First-principles data

Formula & Space group & System & Functional & Result \\
\hline
Tb2O7Se2 & P42/ncm & (210) face & r2SCAN meta-GGA & E_surf 0.79 J/m² \\
ordered Hf0.5Zr0.5O2 & P-4m2 & - & r2SCAN+rVV10 & bulk modulus 203 GPa \\
InPtTe & Pbca & - & r2SCAN+rVV10 & bulk modulus 102 GPa \\
Mo3Cu3AsS3 & R-3 & - & r2SCAN meta-GGA & ρ 7.00 g/cm³; energy relative to competing phases 133 meV atom⁻¹; crystal binding energy relative to isolated atoms 4.41 eV atom⁻¹ \\
PbPt2Dy2 & P4/mbm & - & r2SCAN meta-GGA & ΔE_f -1.18 eV atom⁻¹ \\
TaO5P & P4/n & - & r2SCAN meta-GGA & net magnetization 0.00 μB/atom \\
BiSiSe2 & R-3m & (01-18) face & r2SCAN+rVV10 & E_surf 0.32 J/m² \\
CuBe4O4F & R-3m & - & r2SCAN+U & shear elastic modulus 110 GPa; elastic modulus 276 GPa \\
B2AsP & Pna21 & - & full matrix elements in PBEsol, on HSE06's bands & electron mobility μ_e (full matrix elements) 600 cm²/(V s) \\
ZrNi3Y4O14 & Pmna & (100) face, spin polarization neglected & r2SCAN+U & E_surf 1.86 J/m² \\
ZnSr2As2 & Ibam & temperature: 600, bands: hse06, carriers: holes, doping: 19 & strained cells' levels (r2SCAN, without spin-orbit coupling) & hole deformation potential Ξ_h 1.4 eV \\
Zn2Ta Laves phase & - & - & r2SCAN meta-GGA & net magnetization 0.00 μB/atom \\
Sn2Tl2S3 & C2/c & (11-1) face & r2SCAN+rVV10 & E_surf 0.36 J/m² \\
Nb4V3 & P6/mmm & - & DFT (PBEsol) & ΔE_f 0.04 eV atom⁻¹ \\
ordered Ga0.5Al0.5Sb & P-4m2 & - & r2SCAN meta-GGA & electronic part of the relative permittivity at the r²SCAN level 12.25 \\
Ta2Cu3Ag3Te8 & R3m & temperature: 600, bands: hse06, doping: 19 & r2SCAN's bands fitted to HSE06's (with spin-orbit coupling) & signed HSE06+SOC energy gap of the underlying bands (negative = overlap) 1.69 eV \\